formula	symmetry	theory	G [GPa]	E-modulus [GPa]	negative ratio of transverse to axial strain	density ρ [g cm⁻³]	bulk modulus B [GPa]	elastic anisotropy index Aᵁ	expt.
Ti4FeMgO10	Amm2	r2SCAN+U	72.2	191	0.32	3.89	179	0.22	Mg0.5Fe0.5Ti2O5 (alloy, pseudobrookite, Cmcm): density = 3.904 g/cm³ (X-ray)
Ag2Sc6CO	Fm-3m	r2SCAN	55.5	141	0.27	4.82	104	0.03	-
Pd2SrP4	Fddd	r2SCAN	40.1	106	0.33	5.32	102	0.20	-
Ti6Os7Al16	Fm-3m	r2SCAN	80.3	207	0.29	7.65	165	0.82	-